DFT results

r2SCAN+D3(BJ)-ATM predicts that Pd2La2Ge (No. 127) has an atomic volume of 23.2 Å3/atom.
PBEsol gives Bi2ZnO6 (No. 162) an atomic volume of 12.8 Å3/atom.
MACE-MPA-0+D3(BJ) (machine-learned potential) gives Hf2SeTe3 (No. 164) an atomic volume of 28.1 Å3/atom.
HSE06 gives Sc6Bi3Te2S (C2/m) an atomic volume of 24.6 Å3/atom.